crystal  space group  case  method  result
BaCu2Si  P63/mmc  -  r2SCAN  theoretical energy gap 0.0 eV
hcp Ag  P63/mmc  -  r2SCAN  average DOS within approximately ±0.4 eV of the Fermi level 0.265 states/eV per atom
AgBrCl  No. 8  nanosheet, N = 3 layers  optB86b-vdW  average DOS within approximately ±0.2 eV of the Fermi level 0.783 states/eV per atom
Au2V3  No. 139  (110) slab, thickness t = 4.3 Å  r2SCAN  mean distance to the closest neighbouring atom 2.444 angstrom; vertical distance between the film's topmost and bottommost nuclei 2.408 angstrom; minimum atomic pair distance r_min 2.292 angstrom